First-principles data

Q: What does PET-OMAD-S (machine-learned potential) give for the (11-20) surface of Ca2RhAl (space group R3m) (6.3 Å film)?
A: The surface formation energy is 0.87 J m⁻².

Task: estimate the SG4 result for the (10-10) surface plane of La3Pd2CuIn3 (space group P-62m) (d_slab = 19.7 Å) (remark: doubtful: it includes the strain energy of another functional's geometry).
Answer: surface formation energy 1.24 J m⁻²

Q: What does HSE06 give for the (11-20) surface of K4ZnSb2 (space group R-3m) (11.9 Å film)?
A: The surface formation energy is 0.25 J m⁻².

Task: estimate the LDA result for the (100) surface of Fe2Ir5Ni2 (space group C2/m) (10.5 Å film) (remark: not the ground state; doubtful: it includes the strain energy of another functional's geometry).
Answer: surface formation energy 4.29 J m⁻²